First-principles data

Compound	Space group	Theory	Cell volume per atom [Å³/atom]
trigonal Zr3NbAl2	P-3m1, no. 164	r²SCAN	20
SrBeBiH	P3m1	r²SCAN	20
monoclinic Cs6NbSb3	P21/m, no. 11	r2SCAN+rVV10	45
triclinic Sn3Ge19Si4	P1, no. 1	r2SCAN+rVV10	24
tetragonal NiW2O6	P42/mnm, no. 136	r²SCAN	11
Li2ZnMo2O8	R3	r²SCAN	15
tetragonal NiPdTe	P4/nmm, no. 129	r2SCAN+rVV10	17
monoclinic BiSb7Te12	C2/m, no. 12	r2SCAN+rVV10	33